We ran r2SCAN+rVV10 on a surface Rh atom (bonded to 9 Rh, and to Si of the adsorbate; level with the adsorbate-free surface's top heavy atom; one of 2 alike) beside reacted Si2Cl6 (split into 2 × Cl2Si (on Rh) and 2 × Cl (on Rh)) on Rh(111) (clean surface) (at a coverage of 1.01/nm²) (remark: other products may be lower) and found that its lower end of the Rh–Rh bond-length range is 2.63 Å, its upper end of the Rh–Rh bond-length range is 2.72 Å and its substrate–adsorbate bond distance d(Rh–Si) is 2.24 Å.
When an O atom (bonded to 2 In and 1 Ga; to 2 In and 2 Ga without the defect; 2.37 Å from the defect) at interstitial H (charge -1; as a hydroxyl; nearest metals Ga at 2.4 Å, Zn at 2.7 Å, In at 2.7 Å, Ga at 2.9 Å and Ga at 3.0 Å) in am-InGaZnO4 is calculated with DFT-r2SCAN (remark: such values missed their lab check; a learned potential made the glass; metals trap two of the electrons, and in HSE06 such forms are almost never as stable as charge +1; includes a lasting rearrangement of the glass; the sign means little, as η is near 1), the ¹⁷O quadrupolar coupling constant C_Q is 4.32 MHz and the quadrupole asymmetry parameter η is 0.95.
We ran RPBE//rev-vdW-DF2 on CHC* → C2* + H* on Si-precovered Co/Si-terminated CoSi(100) (13.7 Si/nm²) (slab area 1.17 × 10⁻¹⁴ cm² per cell) and found that its activation energy from the adsorbed reactant is 1.94 eV and its change in apparent activation energy relative to the clean surface, both measured from the gas phase is 0.82 eV.
When the gas-phase ion-pair formation e⁻ + CrMe2 → CrMe⁺ + CH3⁻ + e⁻ is calculated with CCSD(T)//ωB97X-D3(BJ) (remark: not checked against measurements), the E_th (thermochemical, 0 K) is 9.31 eV.
When a free-standing (101) slab of tetragonal (P42/nmc) HfO2 with 3 cation layers (indexed with a = 3.6 Å, b = 3.6 Å, c = 5.2 Å, 4 × (O → 2 F) per 45 Å² surface cell on each side) is calculated with one-shot HSE06 on r2SCAN+rVV10 orbitals and geometries (remark: not checked against measurements; it may have no barrier to the lower form; only metastable; the k-mesh can miss a band edge), the electron affinity (EA) based on the bulk conduction band edge, averaged over the top and bottom surfaces is 4.92 eV.
We ran scalar-relativistic r2SCAN on a two-atom system of uncharged H and Mo in free space (lowest state found, impact parameter b = 0, vs. E_cm) (remark: not checked against measurements) and found that its distance of closest approach at 1 eV is 1.197 Å, its distance of closest approach at 3 eV is 1.110 Å, its distance of closest approach at 10 eV is 0.940 Å, its distance of closest approach at 30 eV is 0.739 Å, its distance of closest approach at 100 eV is 0.519 Å and its distance of closest approach at 300 eV is 0.3383 Å.
We ran PW6B95-D3(BJ)//ωB97X-D3(BJ) on an intermediate formed when CuCl undergoes gas-phase ligand exchange with Al(CH3)3 to yield Cu(CH3) and Al(CH3)2Cl (spin singlet, original and newly formed bonds coexisting) (remark: not checked against measurements) and found that its ΔH_298 with respect to the isolated reactants is -153.5 kJ/mol.
We ran rev-vdW-DF2 on the reaction 4 IrAl(s) + IrH(PF3)4(g) → 4 AlF3(s) + 2 Ir2P(s) + IrP2(s) + 1/2 H2(g) (remark: this method missed its lab check, putting depositions too far uphill) and found that its electronic energy change of the reaction, ΔE is -16.42 eV, its free energy change of the reaction at 200 °C, 1 bar of each gas is -15.03 eV, its free energy change of the reaction at 300 °C, 1 bar of each gas is -14.74 eV and its free energy change of the reaction at 400 °C, 1 bar of each gas is -14.45 eV.
When the gas-phase dissociation SiEt(OMe) → Si(OMe) + C2H5 is calculated with r2SCAN-D4//ωB97X-D3(BJ) (remark: not checked against measurements), the bond dissociation energy (BDE) at 0 K is 2.69 eV.
When a surface Ir atom (bonded to 9 Ir, and to Cl of the adsorbate; 0.1 Å above the adsorbate-free surface's top heavy atom; one of 3 alike) beside intact adsorbed SiHCl3 on Ir(111) (clean surface) (at a coverage of 0.98/nm²) is calculated with r2SCAN ΔSCF on r2SCAN+rVV10 geometries (remark: its lab check passed, but had no case like this; partly dissociated, with a bond stretched by over 18%; at best metastable, as a reacted form is lower), the Ir 4f7/2 core-electron binding energy (CEBE) from E_F on a scale anchored to one measured line is 60.60 eV, the Ir 4f7/2 CLS relative to the substrate component is -0.21 eV, the ΔBE_initial(Ir 4f7/2) vs. substrate peak is -0.26 eV and the relaxation contribution to the Ir 4f7/2 chemical shift with respect to the substrate peak is 0.05 eV.
When the gas-phase reaction HfCp2Cl2 + cyclo[NHSiH2NHSiH2] → Hf(cyclo[NSiH2NHSiH2])CpCl2 + CpH (second reactant: a molecular model of a silazane ring of two Si; surface modeled: silicon nitride) is calculated with ωB97X-D3(BJ) (remark: a structure keeps a stray imaginary mode), the length of the reacting H–N bond in the second reactant is 1.00 Å and the Mayer bond order (MBO) of the reactive H–N bond in the second reactant is 0.96.
When the loss of one H atom from adsorbed CHOH to the Al/Sc-terminated Al3Sc(111) surface, leaving COH* and H* is calculated with RPBE//rev-vdW-DF2, the activation energy from the adsorbed reactant is 1.29 eV.
We ran RPBE//rev-vdW-DF2 on CHCCHC on Ru(10-11) (remark: the same calculation in rev-vdW-DF2 missed its lab check) and found that its formation energy ΔE_f with respect to gaseous CH4 and H2 is 4.72 eV.
We ran DFT-PBEsol on Sc-doped tetragonal (P42/nmc) Hf0.5Zr0.5O2 with Sc on 6.25% of cation sites and compensating vacancies on 1.56% of O sites (Hf15Zr15Sc2O63 SQS supercell, one configuration, matched to the polar phase's (111) plane at -3% biaxial strain, own lowest-energy orientation) (remark: the same calculation in r2SCAN+rVV10 missed its lab check; the tetragonal cell is distorted, and is tetragonal only on average) and found that its energy referenced to the polar Pca21 film is -34.1 meV per formula unit.
When polar Pca2₁ ZrO2 containing Sc on 6.25% of cation sites together with compensating O-site vacancies on 1.56% of O sites ((111)-oriented film at -3% biaxial strain, single Zr30Sc2O63 special quasirandom structure) is calculated with DFT (LDA) (remark: not checked against measurements), the lattice parameter a is 5.133 Å, the unit-cell edge b is 4.962 Å and the c lattice parameter is 5.005 Å.
When the gas-phase reaction Bi(OH) → Bi + OH is calculated with PBE0-D3(BJ), the Bi-O internuclear distance to the outgoing ligand in the undissociated reactant is 2.073 Å, the summed Wiberg-Mayer bond order to the departing ligand is 0.89, the inverse compliance constant of the breaking bond is 273 N/m, the QTAIM charge of the leaving ligand in the reactant is -0.58 e and the electronic dissociation energy to frozen fragments is 273 kJ/mol.